ThTe2I2 (C2/m) / an independent-particle absorption spectrum (r²SCAN+D4, shifted to HSE06's gap) / ε_∞ (IPA) 6.40 / static birefringence Δn (IPA) 0.461 / static refractive index in the independent-particle approximation 2.53 / computed absorption onset offset E_onset − E_g 0.54 eV
K2ZrSe3 (C2/m) / r²SCAN with independent particles and HSE06's gap / ε_∞ (IPA) 4.35 / variation of the optical absorption onset with polarisation 1.08 eV / theoretical maximum solar cell efficiency for a film 500 nm thick 15.1 % / α(589 nm) 0.00 per μm